Computed values

r²SCAN+rVV10 gives Nb2ZrMoO8 (Pmm2) (uniaxial strain ε = +3% along [010]) a magnetic moment of 0.0 μ_B/atom.
r2SCAN predicts that a 2D form of MnPTe3 has a magnetic moment of 0.4 μ_B/atom.
PBE predicts that FeO (F-43m) (using the FeN cell parameters) (remark: doubtful) has a magnetic moment of 1.8 μ_B/atom.
In the lab, Pt3Fe (disordered fcc, Fm-3m) shows a saturation moment per atom of 1 μB (disordered by cold working, low temperature). PW91 gives L12 Pt3Fe (Pm-3m) (remark: not the ground state) a magnetic moment of 1.1 μ_B/atom.